First-principles data

crystal & space group & theory & result \\
\hline
C$_{14}$H$_{18}$N$_4$ & Pc, No. 7 & r²SCAN+rVV10 & electron effective mass in a direction tilted 9 degrees from the c axis 2.1 m0; electron mass in a direction 9° away from the perpendicular to the b–c plane 8.3 m0; m$_e$* along b 13 m0 \\
Rb$_2$PuI$_2$Cl$_4$ & C2/m, No. 12 & r²SCAN+rVV10 & electron effective mass in a direction tilted 21 degrees from the perpendicular to the ab plane 8.9 m0; m$_e$* along b 29 m0 \\
C8H4Cu3IN8 & C2/m & r²SCAN+rVV10 & m$_e$* along b 3.4 m0; electron mass in a direction 10° away from the perpendicular to the b–c plane 9.7 m0; electron effective mass in a direction tilted 10 degrees from the c axis 18 m0 \\
RbBiPo$_2$ & R$\bar{3}$m, No. 166 & r²SCAN+rVV10 & m$_e$* in the ab plane 0.072 m0; effective electron mass in the c direction 0.61 m0 \\
K$_3$CeY$_2$S$_6$ & C2/m, No. 12 & r²SCAN+rVV10 & m$_e$* along b 0.74 m0; conduction-band effective mass at 7° from the a axis 0.75 m0; electron effective mass in a direction tilted 7 degrees from the perpendicular to the ab plane 0.79 m0 \\
LiPuSe$_2$ & R$\bar{3}$m, No. 166 & DFT-r2SCAN & m$_e$* in the ab plane 8.1 m0 \\
Ba$_2$DyUO$_6$ & I4/m, No. 87 & r²SCAN+U & m$_e$* in the ab plane 3.6 m0; effective electron mass in the c direction 2.8 m0 \\
CsRbSiTe$_2$S & C2/m, No. 12 & r²SCAN+rVV10 & electron effective mass along an axis tilted 14 degrees from [101] 0.77 m0; m$_e$* along b 1.2 m0; electron effective mass along an axis tilted 9 degrees from [10$\bar{1}$] 1.9 m0 \\
Cs$_2$NaVS$_4$ & P2$_1$/m, No. 11 & r²SCAN+rVV10 & m$_e$* along b 2.8 m0; electron mass in a direction 24° away from the perpendicular to the b–c plane 2.9 m0; electron effective mass along an axis tilted 11 degrees from [10$\bar{1}$] 7.0 m0 \\
C$_{12}$H$_{10}$CdN$_6$O$_3$ & P$\bar{1}$, No. 2 & r²SCAN+rVV10 & electron effective mass along an axis tilted 19 degrees from [1$\bar{1}$0] 3.8 m0; electron effective mass along an axis tilted 4 degrees from [110] 6.4 m0 \\
(NH4)2Mo4O13 & P-1 & r²SCAN+rVV10 & effective mass of electrons at an angle of 10° to the crystallographic b axis 6.3 m0; electron effective mass along an axis tilted 21 degrees from [011] 19 m0 \\
InNbB$_2$O$_6$ & Pmn2$_1$, No. 31 & DFT-r2SCAN & m$_e$* along b 0.56 m0; m$_e$* along a 0.93 m0; effective electron mass in the c direction 1.7 m0 \\
Mn3PtO8 & R-3m & r²SCAN+U+rVV10 & m$_e$* in the ab plane 1.5 m0; effective electron mass in the c direction 1.4 m0 \\
Li$_3$SrVN$_3$ & R$\bar{3}$, No. 148 & DFT-r2SCAN & m$_e$* in the ab plane 3.7 m0; effective electron mass in the c direction 5.5 m0 \\
NaCuS$_2$ & Pnnm, No. 58 & DFT-r2SCAN & effective electron mass in the c direction 0.35 m0; m$_e$* along a 2.5 m0; m$_e$* along b 3.6 m0 \\
GdCuW$_2$O$_8$ & P$\bar{1}$, No. 2 & DFT-r2SCAN & electron mass in a direction 9° away from the perpendicular to the b–c plane 2.6 m0; electron effective mass along an axis tilted 5 degrees from [01$\bar{1}$] 5.5 m0; electron effective mass along an axis tilted 9 degrees from [011] 9.7 m0 \\
Ba$_2$CaAg$_2$CuF$_{14}$ & C2/c, No. 15 & DFT-r2SCAN & m$_e$* along b 18 m0 \\
C$_{15}$H$_9$Cl$_2$NO$_3$ & P$\bar{1}$, No. 2 & r²SCAN+rVV10 & electron effective mass along an axis tilted 31 degrees from [1$\bar{1}$$\bar{1}$] 1.9 m0; electron effective mass along an axis tilted 12 degrees from [1$\bar{1}$1] 2.9 m0; electron effective mass along an axis tilted 4 degrees from [110] 4.5 m0 \\
YP$_7$ & P2$_1$/c, No. 14 & DFT-r2SCAN & electron mass in a direction 10° away from the perpendicular to the b–c plane 0.36 m0; electron effective mass in a direction tilted 10 degrees from the c axis 2.4 m0; m$_e$* along b 3.6 m0 \\
BiSbS$_3$ & Pnma, No. 62 & r²SCAN+rVV10 & m$_e$* along a 0.27 m0; m$_e$* along b 0.38 m0; effective electron mass in the c direction 0.42 m0 \\
Na$_2$B$_2$S$_5$ & Pnma, No. 62 & DFT-r2SCAN & effective electron mass in the c direction 0.81 m0; m$_e$* along a 5.0 m0; m$_e$* along b 14 m0 \\
MnCr$_2$Se$_3$S & Cm, No. 8 & DFT-r2SCAN & electron effective mass in a direction tilted 7 degrees from the c axis 0.47 m0; m$_e$* along b 1.8 m0; electron mass in a direction 7° away from the perpendicular to the b–c plane 5.1 m0 \\
At₂HPr & R3m, #160 & r²SCAN+rVV10 & m$_e$* in the ab plane 1.0 m0; effective electron mass in the c direction 0.43 m0 \\
Cu$_3$NiCl$_8$ & C2/m, No. 12 & r²SCAN+U+rVV10 & m$_e$* along b 1.2 m0; conduction-band effective mass at 14° from the a axis 32 m0 \\